{"compound": "CrIr₂", "space_group": "C2/m", "method": "MACE-MPA-0 (machine-learned potential)", "minimum optical phonon frequency ω_min at the Γ point (imaginary modes negative) [cm-1]": 94.70}
{"compound": "SrMoS₄", "space_group": "I4₁/amd", "system": "+1.5% equibiaxial strain in (001)", "method": "DFT (PBEsol)", "calculated bandgap [eV]": 1.0}
{"compound": "Ru₄Rh₂NiAl₇", "space_group": "C2/m", "system": "P = 3 GPa", "method": "hybrid DFT (HSE06)", "calculated bandgap [eV]": 0.0}
{"compound": "ordered Ge₀.₄Si₀.₆", "space_group": "Imma", "system": "+2% equibiaxial strain in (010)", "method": "DFT (r2SCAN)", "atomic volume [A^3/atom]": 22}